Computed values

We ran DFT-r2SCAN on a neutral bismuth vacancy in cubic bismuth tin oxide Bi₁₂SnO₂₀ in I23 (Bi-rich conditions) and found that its defect formation energy is 5.3 eV.

We ran DFT-r2SCAN on a neutral strontium vacancy in orthorhombic strontium aluminum tantalum oxide Sr₄AlTaO₈ in Cmmm (Sr-rich chemical potentials, position 4j, (x, y, z) = (0, 0.14, 0.5)) and found that its defect formation energy is 8.1 eV.